DFT results

YSr2O3 (space group No. 12) by HSE06 → mean atomic volume 15.7 Å3/atom
WNbSi3C5 (space group No. 156), neutral vacancy on the carbon sublattice (site 4 of 5), 40-atom cell, from the pure elements by HSE06 (remark: doubtful: it includes the strain energy of another functional's geometry) → defect formation energy 0.15 eV
LiSnBr3 (space group R3c), (11-20) surface, 3.6 Å film by HISS → electron affinity (EA) 2.73 eV
CoPtO2 (space group No. 166), copper dopant on a platinum site, 1 in 7 by r2SCAN+rVV10 (remark: doubtful: the average over energy may be far from the value at the Fermi level itself, and can even change the other way) → electronic DOS in a window of about ±0.4 eV centered on the Fermi energy 0.141 states/eV per atom
Y2MgGeO6(11-20) (space group No. 148), 10.8 Å film by SevenNet-0 (machine-learned potential) → specific surface energy 1.01 J m⁻²
Y2Pd2Au (space group P4/mbm), (100) surface, 11.1 Å film by HSE06 → work function φ 3.11 eV
GaBSi4P2 (space group I-4) by r2SCAN → E_form -0.08 eV/atom
Zn2NbMg(110) (space group No. 123), 8.3 Å film by r2SCAN+rVV10 (remark: doubtful: it includes the strain energy of another functional's geometry) → specific surface energy 1.60 J m⁻²
AuAg2RbSe2 (space group No. 12) by HSE06 → E_form -0.54 eV/atom
La2BaO4 (space group No. 227), neodymium dopant on a lanthanum site, 1 in 8 by HISS → computed electronic gap between occupied and empty levels 5.245 eV, total spin moment m_s of the cell 3 Bohr magnetons, largest local magnetic moment (spin contribution) 2.903 Bohr magnetons
Nb3VMo2Al2 (space group C2) by BEEF-vdW → E_form -0.20 eV/atom
BiIrSc(110) (space group No. 216), 4.5 Å film by PBEsol → specific surface energy 1.14 J m⁻²